DFT results

| Crystal | System | Functional | Remark | Result |
|---|---|---|---|---|
| 2H-phase MoS2 (P63/mmc) with 2% Nb-for-Mo substitution (dopant concentration 3.7×10²⁰ cm⁻³) | bulk layered host at its undoped r2SCAN+rVV10 lattice constants, regularly spaced neutral dopants, without spin-orbit effects | r²SCAN on r²SCAN+rVV10 geometries | not checked against measurements | v_doped/v_undoped (band velocity at the Fermi surface, supercell folding corrected) 0.98; band-unfolding weight on the Fermi surface 89 %; Nb band character at E_F 3.3 %; projected weight of the undoped band on the atom to be replaced, at the Fermi surface 1.4 % |
| Zn-substituted InAs (F-43m, 3.7% Zn occupancy on the In site, 6.6×10²⁰ cm⁻³) | neutral dopants in a periodic supercell, lattice constants fixed at the undoped r2SCAN+rVV10 values, without SOC | HSE06 on r²SCAN geometries | not checked against measurements | v_doped/v_undoped (band velocity at the Fermi surface, supercell folding corrected) 1; band-unfolding weight on the Fermi surface 99 %; Zn band character at E_F 1.4 %; projected weight of the undoped band on the atom to be replaced, at the Fermi surface 1.0 % |
| rhombohedral InGaZnO4 (R3m) with Al substituting for 25% of the In (3.1×10²¹ dopants per cm³) | crystal with separate Ga and Zn layers, neutral dopants in a periodic supercell, undoped r2SCAN lattice parameters, without SOC | HSE06 on r²SCAN geometries | not checked against measurements | doped-to-undoped conduction band velocity ratio at the filling level for one electron per dopant, corrected for supercell band folding 0.96; conduction-band spectral weight after unfolding, at the energy one electron per impurity atom would reach 95 %; fraction of conduction-band weight on aluminum at the level one electron per dopant would fill to 1.4 %; site-projected conduction-band weight (replaced atom, before doping, at the level reached with one electron per dopant) 5.7 % |
| P-substituted SiGe (F-43m, 3.7% P occupancy on the Ge site, 8.7×10²⁰ cm⁻³) | ordered-alloy model without spin-orbit coupling, periodic arrangement of neutral dopant atoms, undoped bulk r2SCAN cell dimensions | HSE06 on r²SCAN geometries | not checked against measurements | v_doped/v_undoped (band velocity at the Fermi surface, supercell folding corrected) 0.99; band-unfolding weight on the Fermi surface 95 %; P band character at E_F 5.3 %; projected weight of the undoped band on the atom to be replaced, at the Fermi surface 2.0 % |
| Si (Fd-3m) with Sn on 1.56% of the Si sites (7.7×10²⁰ cm⁻³) | periodic array of neutral dopants, at the undoped r2SCAN lattice, no spin-orbit coupling | LAK on r²SCAN geometries | not checked against measurements | doped-to-undoped conduction band velocity ratio at the filling level for one electron per dopant, corrected for supercell band folding 0.99; conduction-band spectral weight after unfolding, at the energy one electron per impurity atom would reach 98 %; fraction of conduction-band weight on tin at the level one electron per dopant would fill to 2.0 %; site-projected conduction-band weight (replaced atom, before doping, at the level reached with one electron per dopant) 1.6 % |
| C2/m β-Ga2O3 with 4.17% Y-for-Ga substitution (1.6×10²¹ dopants per cm³) | dopants: neutral and periodic, site neighbors: 6 O, lattice: undoped r2SCAN, site symmetry: m, SOC: off | TASK on r²SCAN geometries | not checked against measurements | doped-to-undoped conduction band velocity ratio at the filling level for one electron per dopant, corrected for supercell band folding 1; conduction-band spectral weight after unfolding, at the energy one electron per impurity atom would reach 94 %; fraction of conduction-band weight on yttrium at the level one electron per dopant would fill to 0.7 %; site-projected conduction-band weight (replaced atom, before doping, at the level reached with one electron per dopant) 2.1 % |
| heavily doped Ge (Fd-3m) with Ga substituting for 1.85% of the host atoms (8.1×10²⁰ cm⁻³) | neutral dopants in a periodic supercell, undoped r2SCAN lattice parameters, without SOC, CBM taken at L | r²SCAN | not checked against measurements | v_doped/v_undoped (band velocity at the Fermi surface, supercell folding corrected) 1; band-unfolding weight on the Fermi surface 96 %; Ga band character at E_F 3.6 %; projected weight of the undoped band on the atom to be replaced, at the Fermi surface 1.9 % |
| Ge (Fd-3m) with Sn on 3.12% of the Ge sites (1.4×10²¹ cm⁻³) | periodic array of neutral dopants, at the undoped r2SCAN lattice, no spin-orbit coupling, conduction band edge taken at L | TASK on r²SCAN geometries | not checked against measurements | doped-to-undoped conduction band velocity ratio at the filling level for one electron per dopant, corrected for supercell band folding 1; conduction-band spectral weight after unfolding, at the energy one electron per impurity atom would reach 97 %; fraction of conduction-band weight on tin at the level one electron per dopant would fill to 2.6 %; site-projected conduction-band weight (replaced atom, before doping, at the level reached with one electron per dopant) 3.1 % |
| Si-doped SnO2 (P42/mnm, 6.25% of Sn sites substituted, 1.7×10²¹ cm⁻³) | periodically repeated neutral dopants, lattice constants fixed at the undoped r2SCAN values, no SOC | HSE06 on r²SCAN geometries | not checked against measurements | doped-to-undoped conduction band velocity ratio at the filling level for one electron per dopant, corrected for supercell band folding 0.99; conduction-band spectral weight after unfolding, at the energy one electron per impurity atom would reach 97 %; fraction of conduction-band weight on silicon at the level one electron per dopant would fill to 1.2 %; site-projected conduction-band weight (replaced atom, before doping, at the level reached with one electron per dopant) 3.3 % |
| Si-substituted GaAs (F-43m, 3.7% Si occupancy on the As site, 8.1×10²⁰ cm⁻³) | periodically repeated neutral dopants, lattice constants fixed at the undoped r2SCAN values, no SOC | r²SCAN | not checked against measurements | v_doped/v_undoped (band velocity at the Fermi surface, supercell folding corrected) 1; band-unfolding weight on the Fermi surface 92 %; Si band character at E_F 5.2 %; projected weight of the undoped band on the atom to be replaced, at the Fermi surface 2.7 % |
| 2H-phase WS2 (P63/mmc) with 2% Ta-for-W substitution (dopant concentration 3.7×10²⁰ cm⁻³) | bulk layered host at its undoped r2SCAN+rVV10 lattice constants, regularly spaced neutral dopants, without spin-orbit effects | LAK on r²SCAN+rVV10 geometries | not checked against measurements | v_doped/v_undoped (band velocity at the Fermi surface, supercell folding corrected) 0.98; band-unfolding weight on the Fermi surface 87 %; Ta band character at E_F 3.8 %; projected weight of the undoped band on the atom to be replaced, at the Fermi surface 1.4 % |
| In2O3 (Ia-3) doped on In sites at an atomic ratio La/(La + In) = 6.25% (1.9×10²¹ cm⁻³) | neutral dopant in a periodic supercell, site coordinated by 6 O, undoped r2SCAN lattice parameters, site symmetry 2, without SOC | HSE06 on r²SCAN geometries | not checked against measurements; another form is close in energy, and other methods may prefer it | doped-to-undoped conduction band velocity ratio at the filling level for one electron per dopant, corrected for supercell band folding 1; conduction-band spectral weight after unfolding, at the energy one electron per impurity atom would reach 92 %; fraction of conduction-band weight on lanthanum at the level one electron per dopant would fill to 0.7 %; site-projected conduction-band weight (replaced atom, before doping, at the level reached with one electron per dopant) 3.2 % |
| Se-substituted InAs (F-43m, 3.12% Se occupancy on the As site, 5.6×10²⁰ cm⁻³) | neutral dopants in a periodic supercell, lattice constants fixed at the undoped r2SCAN+rVV10 values, without SOC | LAK on r²SCAN geometries | not checked against measurements | v_doped/v_undoped (band velocity at the Fermi surface, supercell folding corrected) 0.99; band-unfolding weight on the Fermi surface 94 %; Se band character at E_F 1.9 %; projected weight of the undoped band on the atom to be replaced, at the Fermi surface 1.2 % |
| In-substituted SiGe (F-43m, Si-site dopant fraction 6.25%, dopant concentration 1.5×10²¹ cm⁻³) | ordered-alloy model without spin-orbit coupling, periodic arrangement of neutral dopant atoms, undoped bulk r2SCAN cell dimensions | HSE06 on r²SCAN geometries | not checked against measurements; the mass is rough, as the band is strongly mixed | v_doped/v_undoped (band velocity at the Fermi surface, supercell folding corrected) 0.99 |
| F-43m 3C-SiC with Te impurities filling 6.25% of the Si sites (N_Te = 3.0×10²¹ cm⁻³) | periodically repeated neutral dopants, lattice constants fixed at the undoped r2SCAN values, no SOC | LAK on r²SCAN geometries | not checked against measurements | v_doped/v_undoped (band velocity at the Fermi surface, supercell folding corrected) 0.96; band-unfolding weight on the Fermi surface 93 %; Te band character at E_F 23 %; projected weight of the undoped band on the atom to be replaced, at the Fermi surface 5.0 % |
| C-substituted GaAs (F-43m, As-site dopant fraction 6.25%, dopant concentration 1.4×10²¹ cm⁻³) | periodically repeated neutral dopants, lattice constants fixed at the undoped r2SCAN values, no SOC | r²SCAN | not checked against measurements | v_doped/v_undoped (band velocity at the Fermi surface, supercell folding corrected) 0.96; band-unfolding weight on the Fermi surface 93 %; C band character at E_F 2.3 %; projected weight of the undoped band on the atom to be replaced, at the Fermi surface 4.5 % |
| heavily doped Ge (Fd-3m) with C substituting for 0.781% of the host atoms (3.4×10²⁰ cm⁻³) | neutral dopants in a periodic supercell, undoped r2SCAN lattice parameters, without SOC, CBM taken at L | r²SCAN | not checked against measurements | doped-to-undoped conduction band velocity ratio at the filling level for one electron per dopant, corrected for supercell band folding 0.91; conduction-band spectral weight after unfolding, at the energy one electron per impurity atom would reach 50 %; fraction of conduction-band weight on carbon at the level one electron per dopant would fill to 5.2 %; site-projected conduction-band weight (replaced atom, before doping, at the level reached with one electron per dopant) 0.8 % |
| SiC (polytype 4H, P63mc) with 7.6×10²⁰ cm⁻³ of Ge impurities at 1.56% occupancy of the Si sublattice | ordered neutral h-site dopants, 4 C neighbors, undoped-host lattice (r2SCAN), site sym. 3m, w/o SOC | r²SCAN | not checked against measurements; another form is close in energy, and other methods may prefer it | doped-to-undoped conduction band velocity ratio at the filling level for one electron per dopant, corrected for supercell band folding 1; conduction-band spectral weight after unfolding, at the energy one electron per impurity atom would reach 99 %; fraction of conduction-band weight on germanium at the level one electron per dopant would fill to 1.2 %; site-projected conduction-band weight (replaced atom, before doping, at the level reached with one electron per dopant) 1.2 % |
| 3C-SiC (F-43m) with Sb on 6.25% of the C sites (3.0×10²¹ cm⁻³) | periodic array of neutral dopants, at the undoped r2SCAN lattice, no spin-orbit coupling | TASK on r²SCAN geometries | not checked against measurements; the mass is rough, as the band is strongly mixed | v_doped/v_undoped (band velocity at the Fermi surface, supercell folding corrected) 1.03 |
| SiC (polytype 4H, P63mc) with 3.8×10²⁰ cm⁻³ of As impurities at 0.781% occupancy of the Si sublattice | periodic neutral impurity centers of 3m symmetry, pseudo-cubic site with a first shell of 4 C, pristine r2SCAN lattice vectors, non-SOC calculation | TASK on r²SCAN geometries | not checked against measurements; another form is close in energy, and other methods may prefer it | v_doped/v_undoped (band velocity at the Fermi surface, supercell folding corrected) 0.97; band-unfolding weight on the Fermi surface 95 %; As band character at E_F 2.5 %; projected weight of the undoped band on the atom to be replaced, at the Fermi surface 0.4 % |
| Si3Ge in the P-4m2 structure with 6.25% substitution of Ge by In (7.5×10²⁰ cm⁻³) | ordered-alloy model without spin-orbit coupling, periodic arrangement of neutral dopant atoms, undoped bulk r2SCAN cell dimensions | LAK on r²SCAN geometries | not checked against measurements | v_doped/v_undoped (band velocity at the Fermi surface, supercell folding corrected) 0.96; band-unfolding weight on the Fermi surface 75 %; In band character at E_F 9.3 %; projected weight of the undoped band on the atom to be replaced, at the Fermi surface 2.1 % |
| heavily doped Si (Fd-3m) with Ga substituting for 1.85% of the host atoms (9.2×10²⁰ cm⁻³) | periodically repeated neutral dopants, lattice constants fixed at the undoped r2SCAN values, no SOC | HSE06 on r²SCAN geometries | not checked against measurements | v_doped/v_undoped (band velocity at the Fermi surface, supercell folding corrected) 1; band-unfolding weight on the Fermi surface 87 %; Ga band character at E_F 8.4 %; projected weight of the undoped band on the atom to be replaced, at the Fermi surface 1.9 % |
| Tl-substituted SiGe (F-43m, Si-site dopant fraction 6.25%, dopant concentration 1.5×10²¹ cm⁻³) | ordered-alloy model without spin-orbit coupling, periodic arrangement of neutral dopant atoms, undoped bulk r2SCAN cell dimensions | r²SCAN | not checked against measurements; the mass is rough, as the band is strongly mixed | v_doped/v_undoped (band velocity at the Fermi surface, supercell folding corrected) 0.97 |
| 2H-phase WSe2 (P63/mmc) with 1.56% As-for-Se substitution (dopant concentration 5.0×10²⁰ cm⁻³) | bulk layered host at its undoped r2SCAN+rVV10 lattice constants, regularly spaced neutral dopants, without spin-orbit effects | TASK on r²SCAN+rVV10 geometries | not checked against measurements | v_doped/v_undoped (band velocity at the Fermi surface, supercell folding corrected) 0.96; band-unfolding weight on the Fermi surface 78 %; As band character at E_F 3.2 %; projected weight of the undoped band on the atom to be replaced, at the Fermi surface 0.4 % |